First-principles data

- Mg2InBi in P4/mmm, Sn-on-Bi substitution, site fraction 1/8: HSE substitution energy 0.09 eV
- Sr2Au2Bi in P4/mbm, Cu-on-Au substitution, site fraction 1/12: GGA-PBEsol substitution energy 1.10 eV
- A15 Nb3Al in Pm-3n, Mg-on-Al substitution, site fraction 1/16: r²SCAN substitution energy 1.82 eV
- MgPd5Te in P4/mmm, I-on-Te substitution, site fraction 1/4: SOGGA (remark: doubtful: it includes the strain energy of another functional's geometry) substitution energy 1.25 eV
- GeGa2O4 in Ama2, N-on-O substitution (site 1 of 3), site fraction 1/24: SevenNet-0 (machine-learned potential) substitution energy 3.45 eV
- TiO2-II in Pbcn, Gd substituting for Ti, 1 in 8: r²SCAN (remark: doubtful: it includes the strain energy of another functional's geometry) substitution energy 2.30 eV
- Pb2TiNbO6 in Fm-3m, Al substituting for Pb, 1 in 8: HSE substitution energy 0.38 eV
- Ca3PtZn3 in P-1, Ag-on-Pt substitution, site fraction 1/4: vdW-DF2 (remark: doubtful: it includes the strain energy of another functional's geometry) substitution energy 1.72 eV
- Ca2Pd9Bi in P4/mmm, Zn-on-Pd substitution (site 1 of 4), site fraction 1/18: GGA-PBEsol substitution energy -0.10 eV
- Zr5AlPb2 in C2/c, Ge-on-Al substitution, site fraction 1/4: r2SCAN+SOC (remark: doubtful: it includes the strain energy of another functional's geometry) substitution energy -0.96 eV
- ZrO2 in P42/nmc, Au-on-Zr substitution, site fraction 1/16: GGA-PBEsol substitution energy 12.07 eV
- Ba2Au3CuAs4 in C222, Cd-on-Au substitution (5-fold site), site fraction 1/9: HSE substitution energy 0.17 eV
- Ga2Al3N5 in Imm2, Cd substituting for Al (site 2 of 2), 1 in 15: LDA (remark: doubtful: it includes the strain energy of another functional's geometry) substitution energy 6.22 eV
- Ag2InAsTe4 in I-4, Bi-on-As substitution, site fraction 1/4: LDA (remark: doubtful: it includes the strain energy of another functional's geometry) substitution energy -0.47 eV
- Ag6SiSO8 in I41/amd, Na-on-Ag substitution (5-fold site), site fraction 1/12: SevenNet-0+D3(BJ) (machine-learned potential) substitution energy -2.68 eV
- BaRh2GaAs in I4mm, Bi-on-As substitution, site fraction 1/5: GGA-PBEsol substitution energy 1.41 eV
- Ti4TaAl2C3 in R3m, B-on-C substitution (site 3 of 3), site fraction 1/12: PET-MAD-S 1.6 (machine-learned potential) substitution energy 1.67 eV
- wurtzite CdS in P63mc, Ca-on-Cd substitution, site fraction 1/18: PET-OMAD-S (machine-learned potential) substitution energy -2.43 eV
- Ba2Au3Zn4Sn in C222, Cu-on-Zn substitution (site 2 of 3), site fraction 1/12: GGA-PBEsol substitution energy 0.53 eV
- Ta2AlC MAX phase, Cd-on-Al substitution, site fraction 1/8: r²SCAN (remark: doubtful: it includes the strain energy of another functional's geometry) substitution energy 1.11 eV
- NiAl2O4 in I41/amd, Sc-on-Ni substitution, site fraction 1/4: GGA-PBEsol substitution energy -6.34 eV
- Ca4MgAg in P4/mmm, Li-on-Ag substitution, site fraction 1/4: GGA-PBEsol substitution energy 0.63 eV
- TmAl2 in Fd-3m, Y-on-Tm substitution, site fraction 1/8: PET-OMat-S (machine-learned potential) substitution energy -0.09 eV
- W2MoS6 in P1, As substituting for S (site 5 of 6), 1 in 24: r²SCAN (remark: doubtful: it includes the strain energy of another functional's geometry) substitution energy 1.98 eV
- Ba4Zn3Ge in Pmm2, Sn-on-Ge substitution, site fraction 1/4: GGA-PBEsol substitution energy -0.15 eV
- SC16 GaAs in Pa-3, Se substituting for As, 1 in 16: r²SCAN substitution energy 0.18 eV
- CoPtPdCu in P4mm, Li substituting for Cu, 1 in 8: GGA-PBEsol substitution energy -0.62 eV
- TaNbCAs in P-6m2, Ga-on-As substitution (next to 6 Nb), site fraction 1/8: r²SCAN substitution energy 0.74 eV
- MgPd2Ga in P63/mmc, Ge-on-Ga substitution, site fraction 1/8: optPBE-vdW (remark: doubtful: it includes the strain energy of another functional's geometry) substitution energy 0.33 eV
- Zr2PdCu3In2 in P-4m2, Zn-on-In substitution, site fraction 1/8: GGA-PBEsol substitution energy 0.20 eV
- Ca4LaB3O10 in Cm, Cl-on-O substitution (site 2 of 6), site fraction 1/20: GGA-PBEsol substitution energy 4.99 eV
- Co2ZrSi2 in I4/mmm, Ag-on-Zr substitution, site fraction 1/5: LDA (remark: doubtful: it includes the strain energy of another functional's geometry) substitution energy 3.84 eV